Computed values

According to HSE03, dinickel silicide (10-10) [#189] (thickness t = 5.5 Å) has a N(E) within ~0.2 eV of E<sub>F</sub> of 0.357 states/eV per atom. According to HSE06, the (100) face of Ti-Bi compound Ti<sub>2</sub>Bi [#139] (thickness t = 6.1 Å) has a N(E) within ~0.2 eV of E<sub>F</sub> of 0.667 states/eV per atom. According to vdW-DF2, TlHf<sub>2</sub>C MAX phase (10-10) (thickness t = 14.3 Å) has a N(E) within ~0.2 eV of E<sub>F</sub> of 0.503 states/eV per atom. At the vdW-DF-cx level, AlB2-type hafnium diboride (10-11) [#191] (thickness t = 19.2 Å) shows a N(E) within ~0.2 eV of E<sub>F</sub> of 0.161 states/eV per atom.